Crystal, Case, Functional, Remark, Result
clean copper (111) surface, "reaction Mn(iPr-amd)2 → C16H33MnN4* + H* (by C-H scission; Mn(iPr-amd)2 = bis(N,N'-diisopropylacetamidinato)manganese), surface cell area 1.48 nm², p = 10 Pa", transition-state theory on rev-vdW-DF2//r2SCAN+rVV10, this method missed its lab check on sticking probabilities; crowded by its periodic images; with estimated vibrations, log10 of the reverse rate constant in s⁻¹ (250 °C) 7.3; log10 of the reaction probability per collision (250 °C) -0.7
clean tungsten (110) surface, "HfI4 adsorbed on a full inhibitor layer of butanethiol (bound by BuSH → C4H9S* + ½ H2; 6.1 per nm²), less one molecule per cell,, A = 1.48 nm² per cell", rev-vdW-DF2//r2SCAN+rVV10, not checked against measurements; the reference layer relaxed to a lower form, molecular adsorption energy (negative if bound) -0.50 eV
amorphous SiO2 with 4.1 OH per nm², "reaction O-H* + Ni(dmap)2 → O-Ni(dmap)* + Hdmap (Ni(dmap)2 = bis(1-dimethylamino-2-propoxo)nickel), 1.45 nm² cell, gas at 10 Pa", transition-state theory on r2SCAN+rVV10, not checked against measurements; one patch of a glass that a learned potential made; the slab has a lower form; with estimated vibrations, Arrhenius activation energy of desorption of the gaseous product (250 °C) 1.47 eV; log10 of the prefactor of desorption of the gaseous product in s⁻¹ (250 °C) 19.8; log10 of the rate constant of desorption of the gaseous product in s⁻¹ (250 °C) 5.7
amorphous TiO2 with 4.1×10¹⁴ OH/cm², "reaction Ru(C6H6)(chd) → Ru(C6H6)* + chd (Ru(C6H6)(chd) = (benzene)(1,3-cyclohexadiene)ruthenium), surface cell area 1.46 nm², p = 10 Pa", transition-state theory on r2SCAN+rVV10, this method missed its lab check on sticking probabilities; a higher saddle may lie on the way; a lower path may exist; an upper limit; its electronic state is in doubt; one patch of a glass that a learned potential made, log10 of the prefactor of the reaction from the adsorbed state in s⁻¹ (250 °C) 12.7; log10 of the rate constant of the reaction from the adsorbed state in s⁻¹ (250 °C) 1.8